[r2SCAN, from the optical spectrum] RbZr3C2O2 in P63/mmc, wavelength: 633, thickness: 10: plasma frequency of the Drude term = 3.72 eV
[r2SCAN meta-GGA] trigonal HgO6Sb2 in P-31m: ρ_calc = 7.50 g/cm3, energy relative to competing phases = -11 meV/atom, atomisation energy per atom = 3.79 eV/atom
[DD-RSH-CAM with spin-orbit coupling] rhombohedral AsLiTe2 in R-3m: calculated difference between the lowest direct and fundamental band gaps (E_dir − Eg) in DD-RSH-CAM = 0.31 eV
[HSE06 hybrid DFT] monoclinic BiCsO2 in C2/c: E_f = -1.28 eV/atom
[r2SCAN meta-GGA] orthorhombic AlPdSr in Cmcm: E_f = -0.63 eV/atom
[r2SCAN meta-GGA] KNb4O5F in P4/mmm: ρ_calc = 5.83 g/cm3, energy relative to competing phases = -25 meV/atom, atomisation energy per atom = 6.33 eV/atom, electronic density of states at the Fermi level N(EF) = 0.18 per eV per atom
[r2SCAN meta-GGA] cubic Ba2H6NiPd in Fm-3m: E_f = -0.48 eV/atom
[r2SCAN+rVV10] rhombohedral GeI3Na in R3c: shear modulus μ = 5.8 GPa, Young's modulus = 14.7 GPa